compound & system & theory & remark & result \\
\hline
a shorted capacitor of wurtzite Al0.86Sc0.14N (0001) between Mo-ended MoN(0001) electrodes & 8 cation planes thick, ordered alloy with zigzag chains of the rarer cation, NiAs-type MoN strained to fit the film, abrupt single-domain model, planes counted from the interface that the polarization points away from & r²SCAN+rVV10 & not checked against measurements & mean QTAIM charge of the cations in cation plane 7 2.32 e; mean QTAIM charge of the cations in cation plane 8 2.09 e \\
short-circuited IrO$_{2}$(101)/AlN(0001)/IrO$_{2}$(101) capacitor with a wurtzite film and O-terminated electrodes & 8 cation planes thick, rutile IrO2 strained to fit the film, single domain, polarized from bottom to top, with one N vacancy in the outermost layer at the top interface, one per 50 Å², neutral cell, planes counted from the interface that the polarization points away from & r²SCAN+rVV10 & not checked against measurements; an electrode reconstructed & mean QTAIM charge of the cations in cation plane 7 2.27 e; mean QTAIM charge of the cations in cation plane 8 2.23 e \\
a shorted capacitor of polar (Pca21) Hf0.5Zr0.5O2 (001) between Ta-ended TaN(111) electrodes & 8 cation planes thick, ordered alloy, rock-salt TaN strained to fit the film, abrupt single-domain model, polarization counted from cubic fluorite, with 1/2 O added and 1/2 H added for each outermost cation at its top interface, polarized away from the top interface, planes counted from the interface that the polarization points away from & r²SCAN+rVV10 & not checked against measurements; an electrode reconstructed & mean QTAIM charge of the cations in cation plane 7 2.66 e; mean QTAIM charge of the cations in cation plane 8 2.12 e \\
polar Pca2_1 HfO$_{2}$(001) slab between the O faces of two RuO$_{2}$(100) electrodes shorted together & 8 cation planes thick, rutile RuO2 strained to fit the film, abrupt single-domain model, polarization counted from cubic fluorite, polarized from bottom to top, with one O moved from the film's outermost layer into the electrode at the bottom interface, one per 79 Å², neutral cell, planes counted from the interface that the polarization points away from & r²SCAN+rVV10 & not checked against measurements; an electrode reconstructed & mean QTAIM charge of the cations in cation plane 7 2.65 e; mean QTAIM charge of the cations in cation plane 8 2.61 e \\
shorted Hf$_{0.5}$Zr$_{0.5}$O$_{2}$-based FeCAP (Pca21 phase, (001) orientation) with CoSi$_{2}$(001) electrodes terminated by silicon & 8 cation planes thick, ordered alloy, fluorite-type CoSi2 strained to fit the film, abrupt single-domain model, polarization counted from cubic fluorite, with 1/2 N added for each outermost cation at its top interface, polarized toward the top interface, planes counted from the interface that the polarization points away from & r²SCAN+rVV10 & not checked against measurements; the electrode is strained by up to 5.1% & mean QTAIM charge of the cations in cation plane 7 2.66 e; mean QTAIM charge of the cations in cation plane 8 2.53 e \\
shorted SrRuO$_{3}$(001)/PbTiO$_{3}$(001)/SrRuO$_{3}$(001) MFM stack (tetragonal P4mm ferroelectric, SrO electrode termination) & 17 cation planes thick, ending in TiO2, cubic perovskite SrRuO3 strained to fit the film, abrupt single-domain model, with Nb in place of all the outermost cations at its top interface, polarized away from the top interface, reached by spontaneous reversal from the opposite polarity, planes counted from the interface that the polarization points away from & r²SCAN+rVV10 & not checked against measurements & mean QTAIM charge of the cations in cation plane 7 2.30 e; mean QTAIM charge of the cations in cation plane 8 1.43 e; mean QTAIM charge of the cations in cation plane 9 2.29 e; mean QTAIM charge of the cations in cation plane 10 1.43 e; mean QTAIM charge of the cations in cation plane 11 2.29 e; mean QTAIM charge of the cations in cation plane 12 1.43 e \\
metal-ferroelectric-metal stack of (111)-oriented Pca2_1 Hf$_{0.5}$Zr$_{0.5}$O$_{2}$ and Pt(111) electrodes at zero bias & 8 cation monolayers, chemically ordered, fcc Pt epitaxially strained to the ferroelectric, atomically sharp interfaces, monodomain, P referenced to the Fm-3m fluorite phase, layers counted along P & r²SCAN+rVV10 & not checked against measurements; an electrode reconstructed & mean QTAIM charge of the cations in cation plane 7 2.67 e; mean QTAIM charge of the cations in cation plane 8 2.58 e \\
short-circuited TiN(111)/Al$_{0.67}$Sc$_{0.33}$N(0001)/TiN(111) capacitor with a wurtzite film and Ti-terminated electrodes & 8 cation planes thick, ordered alloy with zigzag chains of the rarer cation, rock-salt TiN strained to fit the film, abrupt single-domain model, polarized from bottom to top, with one added N atom in the layer of cation plane 6 from the bottom, one per 55 Å², neutral cell, planes counted from the interface that the polarization points away from & r²SCAN+rVV10 & not checked against measurements; the electrode is strained by up to 5.6% & mean QTAIM charge of the cations in cation plane 7 2.23 e; mean QTAIM charge of the cations in cation plane 8 1.78 e \\